{"formula": "InN", "case": "(11-20) surface, 5.3 Å film", "xc": "PBEsol", "mean nearest-neighbour (NN) spacing [angstrom]": 2.092, "distance between the top and bottom atomic planes of the slab [angstrom]": 3.641, "minimum nearest-neighbour distance [angstrom]": 2.066}